[r2SCAN+rVV10] bare Al(111), F atom (bonded to Mo, and to Al of the surface; one of 3 alike) of intact adsorbed MoF6, coverage 0.91 per nm² (remark: at best metastable, as a reacted form is lower): r(F-Mo) = 2.14 angstrom, F(adsorbate)-Al(surface) bond distance = 1.78 angstrom, height z (z = 0 at the top heavy atom of the adsorbate-free surface) = 2.0 angstrom
[r2SCAN+rVV10] hydroxylated wurtzite ZnO(10-10), with 3.0 terminal OH, 3.0 bridging OH and 3.0 H2O per nm², F atom (in F6Mo; bonded to Mo; one of 3 alike) of reacted MoF6 (turned into F6MoO (with O from the slab, on Zn)), coverage 0.75 per nm² (remark: other products may be lower): r(F-Mo) = 1.87 angstrom, height z (z = 0 at the top heavy atom of the adsorbate-free surface) = 1.9 angstrom
[r2SCAN+rVV10] pristine (110) facet of rutile-type SnO2, F atom (in F5Mo; bonded to Mo, and to Sn of the surface) of reacted MoF6 (split into F5Mo (on O and Sn) and F (on Sn)), coverage 0.78 per nm² (remark: other products may be lower): r(F-Mo) = 2.05 angstrom, F(adsorbate)-Sn(surface) bond distance = 2.12 angstrom, height z (z = 0 at the top heavy atom of the adsorbate-free surface) = 0.6 angstrom